Simulation summary

[r2SCAN shifted to the HSE06 gap + spin-orbit coupling] bismuth oxysulfide (Bi2O2S) (Pnnm): refractive index at 589 nm (along a) = 3.72, refractive index at 589 nm (along b) = 3.38, refractive index at 589 nm (along c) = 3.92
[r2SCAN+rVV10 shifted to the HSE06 gap] Mg2PbBi2 (P-3m1): refractive index at 589 nm (across c) = 5.84, refractive index at 589 nm (along c) = 7.78
[r2SCAN shifted to the HSE06 gap] lithium orthosilicate (Li4SiO4) (Cmcm): refractive index at 589 nm (along a) = 1.62, refractive index at 589 nm (along b) = 1.59, refractive index at 589 nm (along c) = 1.60 [experimental value: Li4SiO4 (P21/m): refractive index 1.6 (single value listed)]
[r2SCAN+rVV10 shifted to the HSE06 gap] C13H13ClO5 (C2): refractive index at 589 nm (along c) = 1.58, refractive index at 589 nm (along b) = 1.85, refractive index at 589 nm (perpendicular to the bc plane) = 2.05
[r2SCAN+rVV10 shifted to the HSE06 gap] Ag2Al2Te3Se (C2): refractive index at 589 nm (at 31° from c) = 2.95, refractive index at 589 nm (along b) = 2.95, refractive index at 589 nm (at 58° from a) = 3.00
[r2SCAN shifted to the HSE06 gap] GdSc3(BO3)4 (P-1): refractive index at 589 nm (at 29° from b) = 1.79, refractive index at 589 nm (at 7° from a) = 1.85, refractive index at 589 nm (at 45° from c) = 1.86
[r2SCAN shifted to the HSE06 gap] Rb2Re3S6 (C2/c): refractive index at 589 nm (at 10° from a) = 2.98, refractive index at 589 nm (along b) = 3.05, refractive index at 589 nm (at 12° from c) = 3.14
[r2SCAN+U+rVV10 shifted to the HSE06 gap] KMnFe2Br8 (P1): refractive index at 589 nm (at 25° from c) = 2.06, refractive index at 589 nm (at 52° from a) = 2.12, refractive index at 589 nm (at 37° from b) = 2.19